Computed values

1. Nb2Fe (I4/mmm): DFT-r2SCAN D(E) averaged from about 0.4 eV below to about 0.4 eV above EF 0.752 states/eV per atom, spin polarisation of the electronic states near the Fermi level 23.84 %, largest atomic spin magnetic moment 2.086 μB
2. LaSc3Zn4 (P4/mmm, tetragonal), magnesium-on-scandium substitution (site 2 of 3), 1/12 substitution: DFT-HSE06 D(E) averaged from about 0.4 eV below to about 0.4 eV above EF 0.614 states/eV per atom
3. Zr2VS4Te2, Bi substituting for Te (next to 2 V and 1 Zr) in a sheet, 1 in 6: rMS-RPBEl D(E) averaged from about 0.4 eV below to about 0.4 eV above EF 0.256 states/eV per atom, spin polarisation of the electronic states near the Fermi level 55.35 %, net spin magnetisation per cell 4.688 μB, largest atomic spin magnetic moment 1.778 μB
4. VCo6Ge (P4/mmm, tetragonal), silicon-on-germanium substitution, 1/4 substitution: BEEF-vdW (remark: doubtful) D(E) averaged from about 0.4 eV below to about 0.4 eV above EF 1.292 states/eV per atom, spin polarisation of the electronic states near the Fermi level -47.10 %, net spin magnetisation per cell 20.42 μB, largest atomic spin magnetic moment 1.373 μB
5. Ir4Rh3 (Fmmm, orthorhombic): rev-vdW-DF2 D(E) averaged from about 0.4 eV below to about 0.4 eV above EF 1.092 states/eV per atom
6. Hf2Ge (I4/mcm), Ba substituting for Hf, 1 in 16: SOGGA11 D(E) averaged from about 0.4 eV below to about 0.4 eV above EF 0.573 states/eV per atom
7. ZrCu2Zn10 (P-1, triclinic), cadmium-on-zinc substitution (10-fold site), 1/20 substitution: DFT-r2SCAN D(E) averaged from about 0.4 eV below to about 0.4 eV above EF 0.276 states/eV per atom
8. Zr8C4N3O (R-3m, rhombohedral), neutral missing nitrogen atom, periodic cell with 32 atoms: DFT-r2SCAN D(E) averaged from about 0.4 eV below to about 0.4 eV above EF 0.261 states/eV per atom
9. Ba2GaAl4Si3 (P-4m2), neutral Ba-on-Ga antisite, 40-atom cell: DFT (LDA) D(E) averaged from about 0.4 eV below to about 0.4 eV above EF 0.447 states/eV per atom
10. MgScRhPt (F-43m): rev-vdW-DF2 (remark: doubtful) D(E) averaged from about 0.4 eV below to about 0.4 eV above EF 0.399 states/eV per atom
11. HfPd2Ag (P4/mmm, tetragonal), neutral interstitial hydrogen atom, periodic cell with 32 atoms: DFT-HSE06 D(E) averaged from about 0.4 eV below to about 0.4 eV above EF 0.273 states/eV per atom
12. MgAu6Ag (P-6m2, hexagonal), neutral interstitial hydrogen atom, periodic cell with 24 atoms: MGGAC D(E) averaged from about 0.4 eV below to about 0.4 eV above EF 0.272 states/eV per atom
13. Cu2Al3 (P-3m1, trigonal): DFT-HSE06 D(E) averaged from about 0.4 eV below to about 0.4 eV above EF 0.211 states/eV per atom
14. Hf2Ta3Si4 (P21/c), neutral Si vacancy (next to 3 Hf, 1 Si and 5 Ta), 36-atom cell: GAM D(E) averaged from about 0.4 eV below to about 0.4 eV above EF 0.306 states/eV per atom
15. IrSn2 (Fm-3m), Sb substituting for Sn, 1 in 16: vdW-DF3-opt2 D(E) averaged from about 0.4 eV below to about 0.4 eV above EF 0.439 states/eV per atom
16. TaRh2Al (I4/mmm, tetragonal): TASK D(E) averaged from about 0.4 eV below to about 0.4 eV above EF 0.357 states/eV per atom
17. Sc6InGa5 (Immm, orthorhombic): AM05 D(E) averaged from about 0.4 eV below to about 0.4 eV above EF 0.617 states/eV per atom
18. Cr5P4 (I4/m, tetragonal), manganese-on-chromium substitution (12-fold site), 1/15 substitution: DFT-r2SCAN D(E) averaged from about 0.4 eV below to about 0.4 eV above EF 0.477 states/eV per atom, spin polarisation of the electronic states near the Fermi level 30.07 %, net spin magnetisation per cell 2.815 μB, largest atomic spin magnetic moment 2.762 μB
19. Sn3Si5C6Ge2 (R3m, rhombohedral), nitrogen-on-carbon substitution (site 3 of 6), 5.56% N-doped: r²SCAN+rVV10 (remark: doubtful: the cells may differ in a second way, such as a distortion that only some of them made, so their differences needn't come from the stated change) D(E) averaged from about 0.4 eV below to about 0.4 eV above EF 0.139 states/eV per atom
20. Ti3InN2 (P63/mmc, hexagonal), neutral missing nitrogen atom, periodic cell with 48 atoms: DFT-r2SCAN D(E) averaged from about 0.4 eV below to about 0.4 eV above EF 0.513 states/eV per atom
21. CaPdGa11 (P-1, triclinic): rev-vdW-DF2 D(E) averaged from about 0.4 eV below to about 0.4 eV above EF 0.358 states/eV per atom
22. C15 NbCr2: r²SCAN+rVV10 D(E) averaged from about 0.4 eV below to about 0.4 eV above EF 1.033 states/eV per atom
23. SrPd3Ga (P4/nmm, tetragonal): SCAN D(E) averaged from about 0.4 eV below to about 0.4 eV above EF 0.344 states/eV per atom
24. CaMgY2Au4 (R-3m, rhombohedral), zirconium-on-calcium substitution, 1/4 substitution: rev-vdW-DF2 D(E) averaged from about 0.4 eV below to about 0.4 eV above EF 0.579 states/eV per atom
25. LaRhNiSnSb (Cmme), In substituting for Sb, 1 in 6: DFT-PBEsol D(E) averaged from about 0.4 eV below to about 0.4 eV above EF 0.572 states/eV per atom
26. V3W (Fm-3m, cubic), neutral interstitial hydrogen atom, periodic cell with 32 atoms: DFT-r2SCAN D(E) averaged from about 0.4 eV below to about 0.4 eV above EF 1.236 states/eV per atom
27. Mg14ZrNi (P-6m2, hexagonal), neutral missing magnesium atom (next to 12 Mg), periodic cell with 32 atoms: r²SCAN+rVV10+SOC D(E) averaged from about 0.4 eV below to about 0.4 eV above EF 0.513 states/eV per atom
28. La2Pd3ZnSn4 (C222, orthorhombic), platinum-on-palladium substitution (5-fold site), 1/9 substitution: DFT-PBEsol D(E) averaged from about 0.4 eV below to about 0.4 eV above EF 0.437 states/eV per atom
29. MnNiSeS3 (Cm, monoclinic): rev-vdW-DF2 D(E) averaged from about 0.4 eV below to about 0.4 eV above EF 0.492 states/eV per atom, spin polarisation of the electronic states near the Fermi level -18.27 %, largest atomic spin magnetic moment 2.481 μB, ΔE_mix vs. C2/m MnNiS4 and C2/m MnNiSe4 5.402 meV atom⁻¹
30. AuSnBi2 (P4/nmm, tetragonal), antimony-on-bismuth substitution (5-fold site), 1/16 substitution: vdW-DF2 D(E) averaged from about 0.4 eV below to about 0.4 eV above EF 0.550 states/eV per atom
31. Ca3MnN4 (Pmn21), Na substituting for Ca (site 1 of 2), 1 in 12: r²SCAN+rVV10 D(E) averaged from about 0.4 eV below to about 0.4 eV above EF 0.263 states/eV per atom, spin polarisation of the electronic states near the Fermi level 92.92 %, net spin magnetisation per cell 3 μB, largest atomic spin magnetic moment 0.819 μB
32. iron distannide (I4/mcm, tetragonal), titanium-on-iron substitution, 25% Ti-doped: optPBE-vdW (remark: not the ground state) D(E) averaged from about 0.4 eV below to about 0.4 eV above EF 0.696 states/eV per atom, spin polarisation of the electronic states near the Fermi level -24.09 %, net spin magnetisation per cell 4.395 μB, largest atomic spin magnetic moment 2.227 μB